First-principles data

Crystal & Symmetry & Theory & Stiffness matrix element C44 [GPa] & Maximum phonon frequency at Γ (simulation cell) [1/cm] & Poisson's ratio (Voigt–Reuss–Hill average) & Longitudinal wave velocity of the polycrystalline aggregate [km s⁻¹] & Polycrystalline transverse sound velocity [km s⁻¹] & Elastic Debye temperature θ$_D$ [K] \\
\hline
TiPt$_4$ & R$\bar{3}$m & EAM (force field) & 41.87 & 243.6 & 0.396 & 3.993 & 1.654 & 223.9 \\